{"compound": "pristine Al(110) after an uptake of 1.1 Cl atoms nm⁻²", "system": "recoil ejection of AlCl from the surface, kick along the outward normal to the group fragment of 1 Al and 1 Cl as a whole, which has 7 Al-Al bonds to the surface and whose Al lies 2.15 Å below the highest atom, 0.90 nm² cell at 0 K, one trajectory after a recoil of 2.704 eV", "method": "r2SCAN molecular dynamics", "greatest force pulling the fragment of 1 Al and 1 Cl back [eV/Å]": 1.35, "rise of the fragment of 1 Al and 1 Cl at the greatest force [Å]": 0.92, "angle of its flight from the normal (as the fragment of 1 Al and 1 Cl comes clear) [degrees]": 1, "kinetic energy of its lateral motion (as the fragment of 1 Al and 1 Cl comes clear) [eV]": 0.00, "kinetic energy of its rotation and vibration (as the fragment of 1 Al and 1 Cl comes clear) [eV]": 0.00, "kinetic energy of the slab (as the fragment of 1 Al and 1 Cl comes clear) [eV]": 0.13}